Simulation summary

Task: estimate the ωB97M-V/SMD//B3LYP-D4 result for the second transition state in the aqueous cleavage of the Ti-O bond of Ti(OH)3-OSi(OH)3 (a cluster model of a silicate of Ti) by HCl (3 further explicit waters, etchant at 1 mol/L, its parts already together, a path on which the metal first binds the new group; at this point: H transfer).
Answer: Ti(central)–O(leaving) Wiberg index 0.45, IAO partial charge of the central Ti 1.34 e and IAO partial charge of the leaving oxygen atom -0.93 e

Task: estimate the ωB97M-V/SMD//B3LYP-D4 result for the first intermediate in the aqueous cleavage of the Ge-O bond of Ge(OH)3-OSi(OH)3 (a cluster model of SiGe's oxide) by acid hydrolysis with H3O⁺ (3 further explicit waters, etchant at 1 mol/L, associative path; at this point: adduct).
Answer: Ge(central)–O(leaving) Wiberg index 0.68, IAO partial charge of the central Ge 1.76 e and IAO partial charge of the leaving oxygen atom -0.98 e